Computed values

* SbSO [#139], uniaxial ε_[110] = +2%, ε_⊥ = 0: HISS (remark: doubtful) theoretical smallest direct gap 1.603 eV